Calculated properties

When Pca2₁ ZrO2 with 6.25% Ce on the cation sites ((001) film, equibiaxial strain +3%, one SQS realization, cell contents Zr30Ce2O64) is calculated with r²SCAN+rVV10, the mean Born effective charge on Ce atoms is 5.51 e, the mean Born effective charge on Zr atoms is 5.40 e and the mean Born effective charge on O atoms is -2.70 e.